First-principles data

According to DFT (r2SCAN), MnP-type MoAs (space group Pnma) has a bulk modulus of 179 GPa.
According to r2SCAN+rVV10, Al$_2$Te$_2$Se (space group Pm) has a net moment of 0.00 μB/atom.
At the a learned potential, on slabs that it relaxed and DFT didn't level, CsDyRh$_4$Ge$_4$ (space group P4/mmm) shows a mean surface energy of the equilibrium shape, from slabs that a learned potential relaxed and DFT didn't of 0.84 J/m², a share of the equilibrium shape on its main form of face, from slabs that a learned potential relaxed and DFT didn't of 54 %, a flatness of the equilibrium shape, from slabs that a learned potential relaxed and DFT didn't of 2.81, an elongation of the equilibrium shape, from slabs that a learned potential relaxed and DFT didn't of 1 and a sphericity of the equilibrium shape, from slabs that a learned potential relaxed and DFT didn't of 0.79.
At the HSE06 with spin-orbit coupling where it matters, at 300 K level, Mg$_7$Zn$_3$O$_{10}$ (space group Cmmm) shows a density-of-states mass of the electrons in HSE06 of 0.31 mₑ.
According to DFT (r2SCAN), the (010) facet of Cr$_2$VO$_5$ (space group Cmcm) has a surface energy of 1.23 J/m2.
At the r2SCANh level, monoclinic LaTaO$_4$ (space group P2$_1$/c) shows a calculated least direct gap of 4.98 eV, a density of 7.81 g/cm³ and an energy above competing phases of -56 meV/atom.
According to r2SCAN+U, BeCo$_2$O$_4$ (space group Pnma) has a shear modulus of 155 GPa and a Young's modulus of 386 GPa.
At the r2SCAN+rVV10 level, rhombohedral CaUO$_4$ shows a bulk modulus of 159 GPa.
At the hybrid DFT (HSE06) level, BaLu$_2$O$_4$ (space group Pnma) shows a net moment of 0.00 μB/atom.
According to DFT (r2SCAN), LuAgSe$_2$ (space group Pnma) has a volume of 24.5 Å³/atom.
According to r2SCAN+U, ZnMn3TeO10 (space group P42nm) has a density of 5.76 g/cm³.
According to DFT (r2SCAN), the (100) surface of Bi2Mo3O12 (space group Pbcn) has an ionization energy of 7.61 eV.
At the DFT (r2SCAN) level, LaNi$_2$Zn$_3$ (space group Pnma) shows an energy of formation of -0.30 eV/atom.
According to DFT (r2SCAN), the (112) facet of ScFeGa$_5$ (space group P4/mmm) has a surface energy of 1.22 J/m2.
According to DFT (r2SCAN), BiPaO$_4$ (space group I4$_1$/amd) has a calculated band gap of 2.47 eV.
At the DFT (r2SCAN) level, Li2Al2Ta2O9 (space group P-3c1) shows a density of 6.28 g/cm³, an energy above competing phases of 117 meV/atom and a cohesive energy of 6.41 eV/atom.